DFT results

an As2BaP(001) slab (No. 12) (t_film = 4.5 Å) was studied in DFT-HSE06, where its average nearest-neighbor distance equals 2.564 Å, its film thickness (nucleus to nucleus) equals 3.053 Å and its minimum interatomic distance equals 2.271 Å.
Within DFT-r2SCAN, vacancy-ordered double perovskite Cl6PtRb2 is found to have a cell parameter a of 9.986 Å. Experiment gives Cl6PtRb2 (Fm-3m) a = 9.9 Å (K2PtCl6 type (J1_1)).
Within mBEEF, an Au3Zr(100) slab (No. 59) (t_film = 9.6 Å) is found to have a computed band gap Eg of 0.00 eV.
Within DFT-r2SCAN, the neutral Ge vacancy (V_{Ge}) (4-fold site) in Ge4HfN8Si (No. 160) (28-site supercell) is found to have a maximum spin magnetic moment on a single atom of 0.634 μ_B.
Ta5Mo2 (C2/m) was studied in DFT-PBEsol, where its E_form equals -0.13 eV atom⁻¹.
an AuFePt2(110) slab (No. 123) (t_film = 7.8 Å) was studied in DFT-PBEsol, where its net spin moment equals 0.96 μB per atom.
Within DFT-r2SCAN, GaIn8 (No. 139) is found to have a cell volume per atom of 25.5 Å3/atom.
an O4TiV(110) slab (No. 20) (t_film = 4.6 Å) was studied in DFT-PBEsol, where its surface energy σ equals 0.54 J m-2.
a Mg2S2SeZn(110) slab (No. 36) (t_film = 12.0 Å) was studied in vdW-DF-cx, where its conduction band minimum below the vacuum level equals 3.32 eV.
a CoCuPt2(110) slab (No. 123) (t_film = 3.8 Å) was studied in DFT-r2SCAN, where its N(E) within ~0.2 eV of EF equals 0.754 states/eV per atom, its spin polarisation in the vicinity of the Fermi level equals -52.33 % and its maximum spin magnetic moment on a single atom equals 2.341 μ_B.
AgMgSc4Zn2 (No. 166) was studied in DFT-HSE06 (remark: doubtful: it includes the strain energy of another functional's geometry), where its E_form equals -0.28 eV atom⁻¹.
Within PBEsol+DMFT, CoFe6Mn6NiPt2 (No. 107) is found to have a largest paramagnetic-state d-shell local moment at long times of 3.517 μ_B and a largest instantaneous d-electron local moment of 3.689 μ_B.